compound, space group, case, functional, remark, result
ordered CaCuAs0.5Sb0.5, P-6m2, "neutral point defect As(i), 24-atom supercell", HSE06, -, electronic density of states near the Fermi level (within about 0.4 eV) 0.217 states/eV per atom
Mo2Ti4Ge5, C2/c, "point defect Pb(Ge) (next to 2 Ge, 4 Mo and 5 Ti), 1 out of 20", BEEF-vdW, doubtful: it includes the strain energy of another functional's geometry, ΔE_sub 2.3 eV
BaSr2Cu, R3m, "La substituting for Sr (site 2 of 2), 1 in 14", mBEEF, -, electronic density of states near the Fermi level (within about 0.4 eV) 1.053 states/eV per atom
(010)-oriented YS2 surface, C2/m, 6.4 Å thick, HSE06, -, valence band maximum below the vacuum level 5.2 eV
Zn4SrSi3, P4/mmm, "point defect Zr(Sr), 1 out of 4", r2SCAN-L, -, electronic density of states near the Fermi level (within about 0.4 eV) 0.275 states/eV per atom
L12 GaFe3, -, "point defect Ru(Fe), 1 out of 24", HSE12, -, electronic density of states near the Fermi level (within about 0.4 eV) 0.330 states/eV per atom; spin polarization near EF -30.45 %; total spin magnetic moment of the cell 63.65 μB; maximum local spin moment 3.019 μB
Ga4MgSr, -, "(10-10)-oriented film, ≈12-Å-thick layer with the outermost Ga substituted by Pb, indices in the ordered crystal's lattice basis", MS-PBEl, -, work function φ 3.9 eV
(11-20)-oriented AlPt2Ba2 surface, R-3m, 6.5 Å thick, r2SCAN, -, work function φ 2.3 eV
GaRh3, -, "(111)-oriented film, thickness ≈ 13 Å", HSE06, -, electronic density of states near the Fermi level (within about 0.2 eV) 0.647 states/eV per atom
Al2Ag3Au3, P-62m, "point defect Hg(Au), 1 out of 9", r2SCAN+SOC, -, electronic density of states near the Fermi level (within about 0.4 eV) 0.219 states/eV per atom
anti-K2NiF4-type K4OBr2, -, "neutral point defect H(i), 35-atom supercell", r2SCAN, -, displacement d_max of the most displaced host atom 0.454 angstrom
TaSnSe2, P63/mmc, "V substituting for Ta, 1 in 8", OFR2, -, electronic density of states near the Fermi level (within about 0.4 eV) 0.425 states/eV per atom
ordered W0.25Mo0.75Se1.5Te0.5, Pm, "neutral point defect W(Te) (next to 2 Mo and 1 W), vs. pure elements, 24 atoms/cell", HSE06, doubtful: it includes the strain energy of another functional's geometry, energy of formation 5.5 eV
Sr3Pb2Nb4O15, P3m1, -, mBEEF, -, effective mass of electrons 0.90 m0
Ni2La2GeAs, P-6m2, "point defect Sr(La), 1 out of 8", PET-OMat-S (machine-learned potential), -, ΔE_sub 0.9 eV
HfS2, -, "point defect Te(S) in a sheet, 1 out of 24", MGGAC, -, calculated largest eigenvalue gap in the neighborhood of the Fermi level 1.742 eV; calculated E_LUMO − E_HOMO 1.742 eV